{"compound": "Co2FeNi4", "space_group": "R3m", "system": "(11-20) slab, 3.7-Å-thick slab", "method": "PBEsol+DMFT", "calculated energy gap [eV]": 0.00}
{"compound": "Br3I3Mg2Mn", "space_group": "P1", "method": "r²SCAN+SOC", "largest on-site spin moment [μ_B]": 4.490, "maximum absolute local orbital moment [μ_B]": 0.011}
{"compound": "Ba3Cl2Sn", "system": "(010)-cut slab, about 10 Å thick, orientation given in the ordered crystal's axes, with calcium in place of the outermost barium", "method": "GGA-PBEsol", "remark": "doubtful: the gap is so narrow that the bands may be crossed or inverted", "calculated minimum direct band gap [eV]": 0.101}
{"compound": "Co2InNb2", "space_group": "P4/mbm", "system": "(100) slab, 14.0-Å-thick slab", "method": "MS0", "work function Φ [eV]": 4.09}
{"compound": "MoTa2W4", "space_group": "R-3m", "system": "Nb_W (next to 3 Mo, 4 Ta and 7 W), 1/16 substitution", "method": "GGA-PBEsol", "energy of substitution [eV]": 0.08}
{"compound": "Al3Hf3Rh2", "space_group": "P-62m", "system": "In_Al, 1/9 substitution", "method": "GGA-PBEsol", "near-Fermi-level density of states (DOS, window half-width ≈ 0.4 eV) [states/eV per atom]": 0.503}
{"compound": "NaO2Tl", "space_group": "I41/amd", "system": "(101) slab, 12.8-Å-thick slab", "method": "r²SCAN", "ionization energy [eV]": 4.91}
{"compound": "YInGaN3", "space_group": "P21", "system": "(001) surface, 10.6 Å film", "method": "r²SCAN", "ionization energy [eV]": 3.74}
{"compound": "BaSr2RhO5", "space_group": "Immm", "method": "optPBE-vdW", "near-Fermi-level density of states (DOS, window half-width ≈ 0.2 eV) [states/eV per atom]": 0.519, "largest on-site spin moment [μ_B]": 0.000}
{"compound": "K2Ni3S4", "space_group": "Fddd", "system": "(010) surface, 5.0 Å film", "method": "r²SCAN", "specific surface energy [J m-2]": 0.84}
{"compound": "CdCu4O8Zn", "space_group": "F-43m", "method": "GGA-PBEsol", "V/N [Å3/atom]": 10.7}
{"compound": "Fe4PtRh", "space_group": "F-43m", "system": "neutral V_Rh, 24-atom supercell, elemental reference states", "method": "HSE06", "remark": "doubtful: it includes the strain energy of another functional's geometry", "ΔEf [eV]": 2.57}
{"compound": "Ga2RaSe6Si", "space_group": "P1", "system": "neutral V_Se (site 2 of 6), 30-atom supercell, elemental reference states", "method": "PET-MAD-S 1.6 (machine-learned potential)", "ΔEf [eV]": 2.50}
{"compound": "CdZn2S2Te", "space_group": "P3m1", "method": "r²SCAN", "V/N [Å3/atom]": 24.4}
{"compound": "1T-CrTe2", "space_group": "P-3m1", "method": "LDA", "near-Fermi-level density of states (DOS, window half-width ≈ 0.2 eV) [states/eV per atom]": 0.545, "mean Fermi velocity ⟨vF⟩ [10⁵ m/s]": 4.837, "spin polarization around the Fermi energy [%]": 53.07, "largest on-site spin moment [μ_B]": 2.447}
{"compound": "Zn3Se2Te", "space_group": "Cc", "method": "GGA-PBEsol", "calculated widest band gap in the vicinity of the Fermi level [eV]": 1.124, "calculated electronic gap between occupied and empty levels [eV]": 1.124}
{"compound": "VRh2", "space_group": "Pnma", "method": "PET-OMat-S (machine-learned potential)", "lowest optical-branch frequency at the BZ center (negative for an imaginary mode) [1/cm]": 79.75}
{"compound": "Br4F2SnTl2", "space_group": "C2/m", "method": "r²SCAN+rVV10", "ρ [g/cm3]": 6.021, "nearest-neighbor distance averaged over all atoms [Å]": 2.484, "unit cell dimension a [Å]": 9.119, "unit-cell parameter b [Å]": 10.33, "unit-cell parameter c [Å]": 6.826, "cell angle beta (conventional cell) [degrees]": 130.6}
{"compound": "Mg3Sr4Zn2", "system": "(110)-cut slab, about 8 Å thick, orientation given in the ordered crystal's axes, with cadmium in place of the outermost zinc", "method": "HSE06", "near-Fermi-level density of states (DOS, window half-width ≈ 0.2 eV) [states/eV per atom]": 0.810}
{"compound": "potassium tantalate", "space_group": "C2/m", "system": "neutral Li_i, 30-atom supercell, elemental reference states", "method": "GAM", "remark": "doubtful: it includes the strain energy of another functional's geometry", "ΔEf [eV]": 1.26}
{"compound": "alpha-C2SiTi3", "system": "Al_Ti (6-fold site), 1/24 substitution", "method": "r²SCAN", "unit cell dimension a [Å]": 3.066, "unit-cell parameter c [Å]": 17.67, "avg. dopant–NN distance (6 neighbors) [Å]": 2.185, "volume change per atom [%]": -0.094}
{"compound": "Mg2Se3TeZn2", "space_group": "Cm", "system": "Sb_Se (next to 1 Mg and 3 Zn), 1/12 substitution", "method": "PBEsol+U", "total spin magnetic moment of the cell [μ_B]": 0.994, "largest on-site spin moment [μ_B]": 0.214}
{"compound": "AgCu3Pb2Te6", "space_group": "P1", "method": "r²SCAN", "formation enthalpy [eV per atom]": -0.14}
{"compound": "Al4As3Ga2N3", "space_group": "P3m1", "system": "neutral V_N (next to 4 Al), 36 atoms/cell", "method": "r²SCAN", "near-Fermi-level density of states (DOS, window half-width ≈ 0.4 eV) [states/eV per atom]": 0.146}
{"compound": "Cr3Nb2Si", "space_group": "P63/mmc", "method": "HSEsol", "near-Fermi-level density of states (DOS, window half-width ≈ 0.4 eV) [states/eV per atom]": 0.319}
{"compound": "LuPtSn", "space_group": "P31m", "system": "neutral Pt_Sn, 27-atom supercell, elemental reference states", "method": "optB88-vdW", "remark": "doubtful: it includes the strain energy of another functional's geometry", "ΔEf [eV]": -0.46}
{"compound": "Mo2NbTa", "space_group": "P4/mmm", "system": "W_Ta, 1/8 substitution", "method": "TM", "near-Fermi-level density of states (DOS, window half-width ≈ 0.4 eV) [states/eV per atom]": 0.676}
{"compound": "Ag4Zn3", "space_group": "I4/mmm", "system": "neutral V_Ag (site 1 of 2), 35 atoms/cell", "method": "HISS", "remark": "doubtful", "near-Fermi-level density of states (DOS, window half-width ≈ 0.4 eV) [states/eV per atom]": 0.244}
{"compound": "NiZn13", "space_group": "C2/m", "system": "(110) slab, 12.0-Å-thick slab", "method": "HSE06", "remark": "doubtful: it includes the strain energy of another functional's geometry", "specific surface energy [J m-2]": 0.85}
{"compound": "ClCs3F2", "space_group": "P-3m1", "system": "(11-20) slab, 11.0-Å-thick slab", "method": "r²SCAN", "E_vac − E_CBM [eV]": 0.58}
{"compound": "BiPd8Sb3Sr4", "space_group": "Fmm2", "method": "r²SCAN+SOC", "remark": "doubtful: it includes the strain energy of another functional's geometry", "enthalpy of mixing ΔH_mix from the Pmmn end members SrPd2Bi and SrPd2Sb [meV atom⁻¹]": 0.283}
{"compound": "MnO4Ti", "space_group": "P21/c", "system": "neutral V_Mn, 36-atom supercell, elemental reference states", "method": "GGA-PBEsol", "ΔEf [eV]": 8.63}